Relaxed structures from a DFT study of the reaction H2O → OH* + H* (dissociative adsorption) on bare wurtzite ZnO(10-10)

They can include metastable forms, forms that only their symmetry keeps from distorting, and reference structures, such as a clean host or a free molecule. Many lattices were held, and may come from another functional. Learned potentials proposed many of the starting structures, and made any amorphous part.

A slab (2 H, 65 O and 64 Zn atoms), relaxed in r2SCAN+rVV10 with the first 64 atoms held:
131
Lattice="12.9027 0 0 0 10.3924 0 0 0 25" pbc="T T F"
O 1.611 1.972 6
O 4.837 1.972 6
O 8.062 1.972 6
O 11.288 1.972 6
O 1.611 7.168 6
O 4.837 7.168 6
O 8.062 7.168 6
O 11.288 7.168 6
Zn 1.607 0.163 6.344
Zn 4.833 0.163 6.344
Zn 8.059 0.163 6.344
Zn 11.284 0.163 6.344
Zn 1.607 5.359 6.344
Zn 4.833 5.359 6.344
Zn 8.059 5.359 6.344
Zn 11.284 5.359 6.344
Zn 3.224 2.578 6.815
Zn 6.45 2.578 6.815
Zn 9.675 2.578 6.815
Zn 12.901 2.578 6.815
Zn 3.224 7.774 6.815
Zn 6.45 7.774 6.815
Zn 9.675 7.774 6.815
Zn 12.901 7.774 6.815
O 3.22 4.541 6.964
O 6.446 4.541 6.964
O 9.671 4.541 6.964
O 12.897 4.541 6.964
O 3.22 9.737 6.964
O 6.446 9.737 6.964
O 9.671 9.737 6.964
O 12.897 9.737 6.964
O 0.003 1.941 8.765
O 3.228 1.941 8.765
O 6.454 1.941 8.765
O 9.68 1.941 8.765
O 0.003 7.137 8.765
O 3.228 7.137 8.765
O 6.454 7.137 8.765
O 9.68 7.137 8.765
Zn -0.001 5.179 8.878
Zn 3.225 5.179 8.878
Zn 6.45 5.179 8.878
Zn 9.676 5.179 8.878
Zn -0.001 10.376 8.878
Zn 3.225 10.376 8.878
Zn 6.45 10.376 8.878
Zn 9.676 10.376 8.878
Zn 1.616 2.556 9.675
Zn 4.841 2.556 9.675
Zn 8.067 2.556 9.675
Zn 11.293 2.556 9.675
Zn 1.616 7.752 9.675
Zn 4.841 7.752 9.675
Zn 8.067 7.752 9.675
Zn 11.293 7.752 9.675
O 1.612 4.53 9.758
O 4.838 4.53 9.758
O 8.064 4.53 9.758
O 11.289 4.53 9.758
O 1.612 9.726 9.758
O 4.838 9.726 9.758
O 8.064 9.726 9.758
O 11.289 9.726 9.758
O 1.626 1.929 11.56
O 4.849 1.93 11.562
O 8.073 1.929 11.56
O 11.3 1.933 11.559
Zn 4.851 5.15 11.647
Zn 1.623 5.159 11.643
Zn 8.078 5.156 11.647
Zn 11.296 5.151 11.645
O 1.616 7.134 11.564
O 4.852 7.127 11.562
O 8.081 7.131 11.561
O 11.297 7.125 11.556
Zn 1.626 10.345 11.645
Zn 4.849 10.345 11.649
Zn 8.072 10.343 11.647
Zn 11.298 10.349 11.643
Zn 0.013 2.571 12.443
Zn 3.237 2.579 12.446
Zn 6.463 2.579 12.445
Zn 9.686 2.572 12.446
Zn 3.236 7.774 12.439
Zn 6.469 7.77 12.449
Zn 9.698 7.779 12.462
Zn 12.895 7.781 12.456
O 0.011 4.532 12.555
O 3.233 4.539 12.564
O 6.463 4.539 12.565
O 9.687 4.532 12.565
O 0.009 9.742 12.56
O 3.235 9.734 12.57
O 6.46 9.732 12.568
O 9.687 9.741 12.563
O 0.006 1.938 14.361
O 3.236 1.941 14.363
O 6.461 1.937 14.36
O 9.701 1.933 14.362
O 0.016 7.139 14.352
O 3.242 7.136 14.356
O 6.471 7.136 14.366
O 9.681 7.136 14.351
Zn 0.021 5.178 14.49
Zn 3.231 5.171 14.516
Zn 6.467 5.17 14.521
Zn 9.679 5.178 14.514
Zn 9.711 10.35 14.516
Zn 3.229 10.367 14.524
Zn 6.463 10.364 14.521
Zn 12.889 10.355 14.508
Zn 8.084 2.744 14.977
Zn 1.619 2.759 14.977
Zn 4.852 2.764 14.978
Zn 11.303 2.785 14.97
Zn 1.627 7.964 14.954
Zn 4.857 7.954 14.977
Zn 8.086 7.961 14.992
Zn 11.297 7.851 15.137
O 1.618 4.568 15.349
O 4.846 4.572 15.339
O 8.075 4.553 15.341
O 11.307 4.593 15.34
O 1.61 9.766 15.348
O 4.845 9.763 15.342
O 8.082 9.773 15.345
O 11.304 9.743 15.36
O 11.203 7.743 17.237
H 11.371 8.701 17.304
H 11.88 7.282 17.746

A slab (2 H, 65 O and 64 Zn atoms), relaxed in r2SCAN+rVV10 with the first 64 atoms held:
131
Lattice="12.9027 0 0 0 10.3924 0 0 0 25" pbc="T T F"
O 1.611 1.972 6
O 4.837 1.972 6
O 8.062 1.972 6
O 11.288 1.972 6
O 1.611 7.168 6
O 4.837 7.168 6
O 8.062 7.168 6
O 11.288 7.168 6
Zn 1.607 0.163 6.344
Zn 4.833 0.163 6.344
Zn 8.059 0.163 6.344
Zn 11.284 0.163 6.344
Zn 1.607 5.359 6.344
Zn 4.833 5.359 6.344
Zn 8.059 5.359 6.344
Zn 11.284 5.359 6.344
Zn 3.224 2.578 6.815
Zn 6.45 2.578 6.815
Zn 9.675 2.578 6.815
Zn 12.901 2.578 6.815
Zn 3.224 7.774 6.815
Zn 6.45 7.774 6.815
Zn 9.675 7.774 6.815
Zn 12.901 7.774 6.815
O 3.22 4.541 6.964
O 6.446 4.541 6.964
O 9.671 4.541 6.964
O 12.897 4.541 6.964
O 3.22 9.737 6.964
O 6.446 9.737 6.964
O 9.671 9.737 6.964
O 12.897 9.737 6.964
O 0.003 1.941 8.765
O 3.228 1.941 8.765
O 6.454 1.941 8.765
O 9.68 1.941 8.765
O 0.003 7.137 8.765
O 3.228 7.137 8.765
O 6.454 7.137 8.765
O 9.68 7.137 8.765
Zn -0.001 5.179 8.878
Zn 3.225 5.179 8.878
Zn 6.45 5.179 8.878
Zn 9.676 5.179 8.878
Zn -0.001 10.376 8.878
Zn 3.225 10.376 8.878
Zn 6.45 10.376 8.878
Zn 9.676 10.376 8.878
Zn 1.616 2.556 9.675
Zn 4.841 2.556 9.675
Zn 8.067 2.556 9.675
Zn 11.293 2.556 9.675
Zn 1.616 7.752 9.675
Zn 4.841 7.752 9.675
Zn 8.067 7.752 9.675
Zn 11.293 7.752 9.675
O 1.612 4.53 9.758
O 4.838 4.53 9.758
O 8.064 4.53 9.758
O 11.289 4.53 9.758
O 1.612 9.726 9.758
O 4.838 9.726 9.758
O 8.064 9.726 9.758
O 11.289 9.726 9.758
O 1.625 1.931 11.561
O 4.847 1.933 11.562
O 8.07 1.93 11.561
O 11.299 1.933 11.559
Zn 1.617 5.165 11.64
Zn 4.845 5.152 11.649
Zn 8.074 5.162 11.642
Zn 11.296 5.162 11.634
O 1.599 7.138 11.569
O 4.846 7.128 11.564
O 8.09 7.135 11.567
O 11.296 7.129 11.556
Zn 1.625 10.344 11.645
Zn 4.843 10.346 11.645
Zn 8.066 10.342 11.645
Zn 11.298 10.346 11.641
Zn 0.011 2.562 12.444
Zn 3.235 2.585 12.443
Zn 6.461 2.584 12.442
Zn 9.684 2.56 12.446
Zn 3.224 7.769 12.443
Zn 6.469 7.767 12.445
Zn 9.709 7.788 12.484
Zn 12.879 7.79 12.483
O 0 4.527 12.554
O 3.225 4.546 12.567
O 6.462 4.544 12.567
O 9.691 4.525 12.554
O 3.234 9.731 12.565
O 6.454 9.729 12.559
O 0.009 9.753 12.56
O 9.683 9.751 12.557
O 0 1.945 14.369
O 3.236 1.946 14.359
O 6.462 1.938 14.356
O 9.702 1.937 14.369
Zn 0.03 5.201 14.45
O 3.231 7.14 14.364
O 6.469 7.137 14.366
O 9.709 7.148 14.365
O 12.896 7.154 14.367
Zn 3.222 5.176 14.524
Zn 6.464 5.174 14.526
Zn 9.657 5.195 14.454
Zn 9.712 10.34 14.512
Zn 12.887 10.348 14.514
Zn 3.235 10.37 14.513
Zn 6.464 10.362 14.507
Zn 8.078 2.745 14.977
Zn 1.622 2.756 14.978
Zn 4.853 2.762 14.975
Zn 11.301 2.763 14.991
Zn 1.608 7.973 14.958
Zn 4.852 7.959 14.971
Zn 8.096 7.956 14.979
O 1.598 4.567 15.346
O 4.841 4.571 15.338
O 8.086 4.556 15.333
Zn 11.296 7.872 15.322
O 1.618 9.78 15.336
O 4.849 9.769 15.334
O 8.078 9.771 15.329
O 11.298 4.592 15.352
O 11.301 9.742 15.355
H 11.273 5.656 16.44
O 11.21 6.581 16.894
H 11.879 6.625 17.584

A slab (2 H, 65 O and 64 Zn atoms), relaxed in r2SCAN+rVV10 with the first 64 atoms held:
131
Lattice="12.9027 0 0 0 10.3924 0 0 0 25" pbc="T T F"
O 1.611 1.972 6
O 4.837 1.972 6
O 8.062 1.972 6
O 11.288 1.972 6
O 1.611 7.168 6
O 4.837 7.168 6
O 8.062 7.168 6
O 11.288 7.168 6
Zn 1.607 0.163 6.344
Zn 4.833 0.163 6.344
Zn 8.059 0.163 6.344
Zn 11.284 0.163 6.344
Zn 1.607 5.359 6.344
Zn 4.833 5.359 6.344
Zn 8.059 5.359 6.344
Zn 11.284 5.359 6.344
Zn 3.224 2.578 6.815
Zn 6.45 2.578 6.815
Zn 9.676 2.578 6.815
Zn 12.901 2.578 6.815
Zn 3.224 7.774 6.815
Zn 6.45 7.774 6.815
Zn 9.676 7.774 6.815
Zn 12.901 7.774 6.815
O 3.22 4.541 6.964
O 6.446 4.541 6.964
O 9.672 4.541 6.964
O 12.897 4.541 6.964
O 3.22 9.737 6.964
O 6.446 9.737 6.964
O 9.672 9.737 6.964
O 12.897 9.737 6.964
O 0.003 1.941 8.765
O 3.228 1.941 8.765
O 6.454 1.941 8.765
O 9.68 1.941 8.765
O 0.003 7.137 8.765
O 3.228 7.137 8.765
O 6.454 7.137 8.765
O 9.68 7.137 8.765
Zn -0.001 5.179 8.878
Zn 3.225 5.179 8.878
Zn 6.45 5.179 8.878
Zn 9.676 5.179 8.878
Zn -0.001 10.376 8.878
Zn 3.225 10.376 8.878
Zn 6.45 10.376 8.878
Zn 9.676 10.376 8.878
Zn 1.616 2.556 9.675
Zn 4.841 2.556 9.675
Zn 8.067 2.556 9.675
Zn 11.293 2.556 9.675
Zn 1.616 7.752 9.675
Zn 4.841 7.752 9.675
Zn 8.067 7.752 9.675
Zn 11.293 7.752 9.675
O 1.612 4.53 9.758
O 4.838 4.53 9.758
O 8.064 4.53 9.758
O 11.289 4.53 9.758
O 1.612 9.726 9.758
O 4.838 9.726 9.758
O 8.064 9.726 9.758
O 11.289 9.726 9.758
O 1.617 1.932 11.555
O 4.823 1.938 11.568
O 8.068 1.931 11.564
O 11.314 1.94 11.568
Zn 1.621 5.149 11.642
Zn 4.848 5.146 11.646
Zn 8.071 5.15 11.646
Zn 11.293 5.148 11.644
O 1.619 7.128 11.559
O 4.847 7.127 11.562
O 8.073 7.129 11.562
O 11.296 7.128 11.562
Zn 8.071 10.348 11.649
Zn 1.621 10.357 11.635
Zn 4.839 10.356 11.643
Zn 11.302 10.359 11.641
Zn 6.445 2.57 12.447
Zn 9.69 2.574 12.441
Zn 0.008 7.759 12.449
Zn 3.232 7.755 12.449
Zn 6.459 7.779 12.443
Zn 9.686 7.781 12.443
Zn 0.033 2.592 12.484
Zn 3.203 2.59 12.485
O 6.46 4.532 12.56
O 9.682 4.536 12.562
O 0.005 4.555 12.559
O 3.232 4.552 12.561
O 0.014 9.724 12.559
O 3.223 9.72 12.56
O 6.452 9.74 12.565
O 9.691 9.741 12.567
O 3.21 1.948 14.366
O 6.451 1.94 14.368
O 9.689 1.942 14.361
O 0.026 1.956 14.368
O 0.021 7.139 14.374
O 3.221 7.13 14.372
O 6.463 7.132 14.356
O 9.689 7.14 14.359
Zn 12.889 0.003 14.458
Zn 0.032 5.149 14.513
Zn 3.206 5.141 14.52
Zn 6.456 5.163 14.51
Zn 9.686 5.172 14.51
Zn 3.258 10.388 14.463
Zn 6.454 10.368 14.524
Zn 9.696 10.37 14.523
Zn 4.823 2.757 14.981
Zn 8.071 2.759 14.973
Zn 11.312 2.772 14.958
Zn 4.847 7.937 14.976
Zn 11.302 7.95 14.982
Zn 1.625 7.953 15.003
Zn 8.073 7.958 14.975
Zn 1.627 2.675 15.323
O 4.842 4.571 15.332
O 8.073 4.569 15.335
O 11.3 4.579 15.336
O 4.833 9.748 15.334
O 8.075 9.767 15.338
O 11.317 9.762 15.349
O 1.616 4.545 15.36
O 1.619 9.783 15.362
H 1.646 0.461 16.45
O 1.713 1.387 16.9
H 1.043 1.434 17.59

A slab (2 H, 65 O and 64 Zn atoms), relaxed in r2SCAN+rVV10 with the first 64 atoms held:
131
Lattice="12.9027 0 0 0 10.3924 0 0 0 25" pbc="T T F"
O 1.611 1.972 6
O 4.837 1.972 6
O 8.062 1.972 6
O 11.288 1.972 6
O 1.611 7.168 6
O 4.837 7.168 6
O 8.062 7.168 6
O 11.288 7.168 6
Zn 1.607 0.163 6.344
Zn 4.833 0.163 6.344
Zn 8.059 0.163 6.344
Zn 11.284 0.163 6.344
Zn 1.607 5.359 6.344
Zn 4.833 5.359 6.344
Zn 8.059 5.359 6.344
Zn 11.284 5.359 6.344
Zn 3.224 2.578 6.815
Zn 6.45 2.578 6.815
Zn 9.675 2.578 6.815
Zn 12.901 2.578 6.815
Zn 3.224 7.774 6.815
Zn 6.45 7.774 6.815
Zn 9.675 7.774 6.815
Zn 12.901 7.774 6.815
O 3.22 4.541 6.964
O 6.446 4.541 6.964
O 9.671 4.541 6.964
O 12.897 4.541 6.964
O 3.22 9.737 6.964
O 6.446 9.737 6.964
O 9.671 9.737 6.964
O 12.897 9.737 6.964
O 0.003 1.941 8.765
O 3.228 1.941 8.765
O 6.454 1.941 8.765
O 9.68 1.941 8.765
O 0.003 7.137 8.765
O 3.228 7.137 8.765
O 6.454 7.137 8.765
O 9.68 7.137 8.765
Zn -0.001 5.179 8.878
Zn 3.225 5.179 8.878
Zn 6.45 5.179 8.878
Zn 9.676 5.179 8.878
Zn -0.001 10.376 8.878
Zn 3.225 10.376 8.878
Zn 6.45 10.376 8.878
Zn 9.676 10.376 8.878
Zn 1.616 2.556 9.675
Zn 4.841 2.556 9.675
Zn 8.067 2.556 9.675
Zn 11.293 2.556 9.675
Zn 1.616 7.752 9.675
Zn 4.841 7.752 9.675
Zn 8.067 7.752 9.675
Zn 11.293 7.752 9.675
O 1.612 4.53 9.758
O 4.838 4.53 9.758
O 8.064 4.53 9.758
O 11.289 4.53 9.758
O 1.612 9.726 9.758
O 4.838 9.726 9.758
O 8.064 9.726 9.758
O 11.289 9.726 9.758
O 1.597 1.941 11.569
O 4.843 1.93 11.564
O 8.089 1.938 11.568
O 11.293 1.933 11.556
Zn 1.621 5.147 11.645
Zn 8.067 5.145 11.646
Zn 11.294 5.149 11.642
Zn 4.843 5.15 11.646
O 1.617 7.127 11.561
O 4.84 7.129 11.563
O 8.065 7.125 11.561
O 11.293 7.128 11.559
Zn 4.837 10.346 11.649
Zn 1.614 10.36 11.641
Zn 8.068 10.357 11.642
Zn 11.292 10.357 11.634
Zn 3.222 2.573 12.443
Zn 6.467 2.57 12.445
Zn 0.003 7.759 12.447
Zn 3.227 7.778 12.445
Zn 6.455 7.778 12.444
Zn 9.679 7.754 12.447
Zn 9.708 2.59 12.488
Zn 12.877 2.591 12.485
O 3.232 4.535 12.562
O 6.453 4.532 12.56
O 0.005 4.554 12.559
O 9.682 4.552 12.561
O 3.22 9.739 12.57
O 6.457 9.738 12.565
O 9.686 9.719 12.554
O 12.899 9.724 12.556
O 3.23 1.94 14.364
O 6.467 1.938 14.365
O 9.709 1.95 14.369
O 12.892 1.955 14.369
O 3.225 7.139 14.361
O 6.453 7.132 14.357
O 9.694 7.13 14.37
O 12.893 7.137 14.37
Zn 0.024 0.002 14.454
Zn 9.708 5.14 14.52
Zn 12.883 5.148 14.512
Zn 3.228 5.17 14.511
Zn 6.46 5.163 14.509
Zn 3.218 10.368 14.528
Zn 6.458 10.366 14.523
Zn 9.654 10.389 14.454
Zn 1.607 2.769 14.959
Zn 4.851 2.76 14.972
Zn 8.094 2.756 14.982
Zn 8.071 7.94 14.976
Zn 1.611 7.95 14.98
Zn 4.842 7.954 14.977
Zn 11.291 7.954 14.998
Zn 11.296 2.675 15.329
O 1.613 4.577 15.336
O 4.843 4.569 15.333
O 8.072 4.57 15.333
O 1.594 9.761 15.349
O 4.839 9.763 15.34
O 8.081 9.751 15.331
O 11.299 4.545 15.361
O 11.293 9.783 15.355
H 11.27 0.458 16.444
O 11.209 1.382 16.899
H 11.878 1.424 17.589

A slab (2 H, 65 O and 64 Zn atoms), relaxed in r2SCAN+rVV10 with the first 64 atoms held:
131
Lattice="12.9027 0 0 0 10.3924 0 0 0 25" pbc="T T F"
O 1.611 1.972 6
O 4.837 1.972 6
O 8.062 1.972 6
O 11.288 1.972 6
O 1.611 7.168 6
O 4.837 7.168 6
O 8.062 7.168 6
O 11.288 7.168 6
Zn 1.607 0.163 6.344
Zn 4.833 0.163 6.344
Zn 8.059 0.163 6.344
Zn 11.284 0.163 6.344
Zn 1.607 5.359 6.344
Zn 4.833 5.359 6.344
Zn 8.059 5.359 6.344
Zn 11.284 5.359 6.344
Zn 3.224 2.578 6.815
Zn 6.45 2.578 6.815
Zn 9.676 2.578 6.815
Zn 12.901 2.578 6.815
Zn 3.224 7.774 6.815
Zn 6.45 7.774 6.815
Zn 9.676 7.774 6.815
Zn 12.901 7.774 6.815
O 3.22 4.541 6.964
O 6.446 4.541 6.964
O 9.672 4.541 6.964
O 12.897 4.541 6.964
O 3.22 9.737 6.964
O 6.446 9.737 6.964
O 9.672 9.737 6.964
O 12.897 9.737 6.964
O 0.003 1.941 8.765
O 3.228 1.941 8.765
O 6.454 1.941 8.765
O 9.68 1.941 8.765
O 0.003 7.137 8.765
O 3.228 7.137 8.765
O 6.454 7.137 8.765
O 9.68 7.137 8.765
Zn -0.001 5.179 8.878
Zn 3.225 5.179 8.878
Zn 6.45 5.179 8.878
Zn 9.676 5.179 8.878
Zn -0.001 10.376 8.878
Zn 3.225 10.376 8.878
Zn 6.45 10.376 8.878
Zn 9.676 10.376 8.878
Zn 1.616 2.556 9.675
Zn 4.841 2.556 9.675
Zn 8.067 2.556 9.675
Zn 11.293 2.556 9.675
Zn 1.616 7.752 9.675
Zn 4.841 7.752 9.675
Zn 8.067 7.752 9.675
Zn 11.293 7.752 9.675
O 1.612 4.53 9.758
O 4.838 4.53 9.758
O 8.064 4.53 9.758
O 11.289 4.53 9.758
O 1.612 9.726 9.758
O 4.838 9.726 9.758
O 8.064 9.726 9.758
O 11.289 9.726 9.758
O 8.04 7.119 11.53
O 11.326 7.127 11.536
O 1.615 1.928 11.569
O 4.845 1.921 11.562
O 8.054 1.924 11.56
O 11.318 1.945 11.562
Zn 1.627 5.178 11.641
Zn 4.862 5.173 11.648
Zn 8.062 5.155 11.643
Zn 11.288 5.161 11.64
O 1.604 7.158 11.599
O 4.881 7.15 11.601
Zn 1.627 10.339 11.643
Zn 8.031 10.342 11.633
Zn 11.322 10.371 11.611
Zn 4.852 10.327 11.659
Zn 9.678 2.547 12.428
Zn 3.239 2.58 12.444
Zn 9.676 7.794 12.362
Zn 0.017 2.603 12.453
Zn 6.449 2.58 12.462
O 9.68 4.494 12.519
Zn 3.25 7.775 12.469
Zn 12.87 7.759 12.531
O 9.699 9.764 12.489
O 3.237 4.544 12.553
O 6.46 4.542 12.586
O 0.01 4.561 12.567
Zn 6.518 7.745 12.576
O 3.224 9.739 12.579
O 6.456 9.714 12.58
O 12.898 9.736 12.576
O 9.661 7.135 14.142
O 3.223 1.936 14.366
O 6.463 1.895 14.363
O 9.717 1.894 14.353
O 12.876 1.943 14.387
Zn 9.634 5.215 14.421
O 3.242 7.15 14.399
Zn 9.584 10.315 14.367
Zn 0.055 10.373 14.447
Zn 0.009 5.214 14.5
Zn 3.247 5.175 14.503
Zn 6.491 5.191 14.549
O 6.579 7.161 14.511
O 12.83 7.2 14.476
Zn 6.478 10.297 14.546
Zn 3.232 10.354 14.535
Zn 11.268 2.846 14.939
Zn 4.862 2.745 14.966
Zn 8.083 2.709 14.969
Zn 1.613 2.771 14.969
Zn 1.613 7.94 15.017
Zn 4.904 7.915 15.024
O 8.103 4.515 15.337
O 1.614 4.584 15.316
O 4.856 4.557 15.322
O 11.266 4.646 15.31
O 4.834 9.739 15.348
O 8.098 9.735 15.348
O 11.277 9.68 15.317
Zn 11.135 7.596 15.35
Zn 8.276 7.835 15.403
O 1.596 9.765 15.367
H 11.183 9.928 16.247
O 9.779 7.519 16.768
H 9.756 6.671 17.226
